Computed values

We ran HISS on Bi on Al's site in corundum (Al2O3) (net spin 1 μB at charge +1 and 0 μB at charge 0) (remark: such values missed their lab check) and found that its FWHM at 0 K of the luminescence from electron capture by a centre of charge +1 is 0.69 eV and its emission linewidth at 0 K for hole capture by the 0 charge state is 0.63 eV.
When Sn on Si's site next to interstitial F in diamond cubic Si (space group Fd-3m) (net spin 1 μB at charge 0 and 0 μB at charge -1, in a metastable form at charge 0) is calculated with HSE06 (remark: one charge is never the lowest (negative U); such values missed their lab check), the FWHM at 0 K of the luminescence from electron capture by a centre of charge 0 is 0.17 eV.
When the nitrogen-tantalum pair (N_O–Ta_Hf) in monoclinic HfO₂ (space group P2₁/c) (4-fold Hf-coordinated O site, mean distance 2.20 Å, total magnetic moment 0 μB for q = 0 and 1 μB for q = -1) is calculated with r²SCAN (remark: the host also self-traps holes; such values missed their lab check), the emission linewidth at 0 K for hole capture by the -1 charge state is 0.50 eV.
When Cl on O's site in monoclinic ZrO2 (space group P21/c) (on the O site with 3 Zr neighbours at a mean 2.09 Å, net spin 0 μB at charge +1 and 1 μB at charge 0) is calculated with r²SCAN (remark: the host also self-traps holes; such values missed their lab check), the emission linewidth at 0 K for hole capture by the 0 charge state is 0.50 eV.